Calculated properties

compound, space group, case, theory, remark, result
MoMn2Al, Fm-3m, -, rVV10, -, net magnetic moment μ 0.3 μ_B/atom
ordered Hf0.5Ti0.5S2, Imma, -, r2SCAN, doubtful: the cell and its end members may not have kept one structure, mixing energy relative to TiS2 and HfS2 in the Fd-3m structure 10.77 meV/atom
Ta3Mg, P4/mmm, -, LDA, -, volume 18 A^3/atom
HfTaW2C4, Cmmm, -, WC, -, average DOS within approximately ±0.2 eV of the Fermi level 0.359 states/eV per atom
AgPdH3, P63/mmc, -, HSE06, -, volume 10 A^3/atom
LiH4WNS4, I-4, -, DD-PBE0+SOC, -, computed band gap Eg 3.3 eV
CaAlSi, P4/nmm, -, rev-vdW-DF2, -, volume 21 A^3/atom
Sc4SiGe3, Cm, -, r2SCAN, -, volume 19 A^3/atom
TiPtNiZn, I-4m2, -2.25% [100] uniaxial strain, WC, -, average vF 1.595 10⁵ m/s
Sc2ZrGaC, P4/mmm, -, r2SCAN, -, volume 18 A^3/atom
Ca2PdInN, P4/mmm, -, PET-OMat-S (machine-learned potential), -, bulk elastic modulus 66 GPa
Ca2PtSe, P4/mmm, -, PET-MAD-S 1.6 (machine-learned potential), -, GH 26.18 GPa; polycrystalline Young's modulus (Hill) 66.69 GPa; stiffness matrix element C11 87.76 GPa; stiffness matrix element C12 47.64 GPa; stiffness matrix element C13 17.07 GPa; stiffness matrix element C33 103.8 GPa